Computed values

Calculations on C7H8S (P21) (under 4 GPa pressure) with HSE06+BSE yield a binding energy of the lowest direct exciton of 0.723 eV and a refractive index at 589 nm with excitons of 2.000.